{"compound": "ZnWN2", "space_group": "P63/mmc, hexagonal", "system": "Ce_Zn, in equilibrium with the phases into which the crystal would decompose", "method": "r²SCAN with HSE06 band edges", "remark": "further charges may be stable", "formation energy for EF in the middle of the band gap [eV]": 2.19}
{"compound": "Ni3Mo2O8(TeO3)", "space_group": "C2/m, monoclinic", "system": "(001)-oriented surface, outermost layer 2 O, subsurface O", "method": "r²SCAN+U", "calculated electronic band gap of the surface [eV]": 2.64}
{"compound": "AgHfO(PO4)", "space_group": "C2/c, monoclinic", "system": "(110)-oriented surface, outermost layer Ag (out of AgP), subsurface O, P (out of AgP) and O", "method": "DFT-r2SCAN", "change in distance of the outermost Ag atoms from the slab midplane on relaxation [angstrom]": -0.33}
{"compound": "SrZnO2", "space_group": "Pnma", "system": "N on O's site, site 4c at 0.26 0.25 0.46", "method": "r²SCAN with HSE06 band edges", "emission linewidth at room temperature for hole capture by the -1 charge state [eV]": 0.52}
{"compound": "spinel ZnGa2O4", "space_group": "Fd-3m", "system": "interstitial O, in the growth that favours it most", "method": "r²SCAN with HSE06 band edges", "formation energy for EF in the middle of the band gap [eV]": 3.60}
{"compound": "o-hafnium dioxide", "space_group": "Pca21, orthorhombic", "system": "Gd_Hf", "method": "r²SCAN with HSE06 band edges", "non-4f unpaired-electron count for net charge +1": 0.00, "non-4f unpaired-electron count for net charge 0": 1, "non-4f unpaired-electron count for net charge -1": 0.00}
{"compound": "two-layer pseudowollastonite (monocalcium silicate)", "system": "(11-1)-oriented surface, outermost layer O, subsurface SiO, O and Ca", "method": "DFT-r2SCAN", "change in distance of the outermost O atoms from the slab midplane on relaxation [angstrom]": -0.20}
{"compound": "RuAsTe", "space_group": "P21/c, monoclinic", "system": "I_Te", "method": "DFT-HSE06", "remark": "further charges may be stable", "E(+/0) - E_VBM [eV]": 1.62, "E_CBM - E(+/0) [eV]": 0.02}
{"compound": "(11-1)-oriented Ca2(O2)F2 surface", "space_group": "C2/m, monoclinic", "system": "outermost layer F, subsurface O, from the bulk band edges", "method": "DFT-r2SCAN", "electron affinity [eV]": 1.2}
{"compound": "(01-12)-oriented Ho2Zn17 surface", "space_group": "R-3m, rhombohedral", "system": "outermost layer half a layer of Zn, subsurface Ho", "method": "DFT-r2SCAN", "tensile surface stress τ averaged over in-plane directions [N/m]": 1.3}
{"compound": "MoRu7", "space_group": "P-6m2, hexagonal", "system": "dilute solid solution of barium", "method": "DFT-r2SCAN", "remark": "it replaces Mo; with a chemical potential of -0.29 eV for the replaced atom", "heat of solution ΔH_sol from the pure element [eV]": 5.49}
{"compound": "Ba4Ga2O7", "space_group": "P21/c, monoclinic", "system": "V_O, site 4e at 0.01 0.66 0.18", "method": "r²SCAN with HSE06 band edges", "remark": "further charges may be stable", "E(2+/0) - E_VBM [eV]": 3.11, "E_CBM - E(2+/0) [eV]": 1.93}
{"compound": "La3BeAlS7", "space_group": "P63, hexagonal", "system": "Zr_La", "method": "r²SCAN with HSE06 band edges", "ZPL for capture of a valence-band hole (initial charge state 0) [eV]": 2.14, "reorganization energy for hole capture by the q = 0 defect [eV]": 0.42, "mean phonon energy Eph for capture of a hole by the 0 charge state [meV]": 35, "Huang–Rhys factor (lower bound) for hole capture in the 0 charge state": 11.9, "classical nonradiative hole-trapping barrier (defect charge 0 before capture) [eV]": 1.76, "emission peak energy for radiative hole capture in charge state 0 [eV]": 1.72}
{"compound": "AgPdGaO4", "space_group": "Imma", "system": "(101) surface, ending in half a plane of Ga over Ag, from the bulk band edges", "method": "DFT-r2SCAN", "ionization energy [eV]": 5.4}
{"compound": "β-brass (CuZn)", "space_group": "Pm-3m", "system": "(111) surface, ending in Zn over Cu and, on the other side, ending in Cu over Zn", "method": "DFT-r2SCAN", "averaged surface energy E_surf [J m⁻²]": 1.65, "directionally averaged mean tensile surface stress f [N/m]": 1.2}
{"compound": "Mg2GeSe4", "space_group": "Pnma", "system": "Ge on Se's site, site 8d at 0.17 0.52 0.25", "method": "DD-RSH-CAM", "remark": "further charges may be stable", "E(0/−) - E_VBM [eV]": 2.39, "E_CBM - E(0/−) [eV]": 0.54, "E(−/2−) - E_VBM [eV]": 2.47, "E_CBM - E(−/2−) [eV]": 0.46}
{"compound": "CsRb3KHg", "space_group": "P21/m, monoclinic", "method": "DFT-r2SCAN", "enthalpy of formation [eV per atom]": -0.1}
{"compound": "ZrSi2O6", "space_group": "C2/c", "system": "(11-1) surface, ending in O over Si, from the bulk band edges", "method": "DFT-r2SCAN", "ionization energy [eV]": 8.6}
{"compound": "La2MgNiO6", "space_group": "R-3, rhombohedral", "system": "Ni_Mg", "method": "r²SCAN with HSE06 band edges", "unpaired electron count at charge +1": 3, "unpaired electron count at charge 0": 2}
{"compound": "(101)-oriented BiMnS2Cl surface", "space_group": "Pnma, orthorhombic", "system": "outermost layer Cl, subsurface S", "method": "DFT-r2SCAN", "γ_surf [J m⁻²]": 0.2}
{"compound": "sphalerite (zinc(II) sulfide)", "system": "(100)-oriented surface, outermost layer half a layer of Zn, subsurface S, from the bulk band edges", "method": "DFT-HSE06", "electron affinity [eV]": 2.9, "measured": "ZnS (zincblende, F-43m): electron affinity = 3.9 eV"}
{"compound": "(210)-oriented luzonite-type In0.25Ga0.75As surface", "system": "outermost layer In (out of InGa), subsurface As, half a layer of Ga and As, from the bulk band edges", "method": "DFT-HSE06", "electron affinity [eV]": 3.7}
{"compound": "CsNiF3 (cesium nickel trifluoride)", "space_group": "R-3m, rhombohedral", "system": "(10-10)-oriented surface, outermost layer CsF0.5 (out of Cs3Ni3F), subsurface half a layer of F, 0.5 F (out of 2 F), half a layer of F, Cs2Ni1.5F (out of Cs3Ni3F), F, half a layer of F, 1.5 F (out of 2 F), 2 F, half a layer of F, Cs2.5Ni3F (out of Cs3Ni3F) and F, from the bulk band edges", "method": "r²SCAN+U", "electron affinity [eV]": 1.0}
{"compound": "CaHI (calcium hydride iodide)", "space_group": "P4/nmm, tetragonal", "system": "(001)-oriented surface, outermost layer I, subsurface Ca", "method": "r²SCAN+rVV10", "change in distance of the outermost I atoms from the slab midplane on relaxation [angstrom]": 0.01}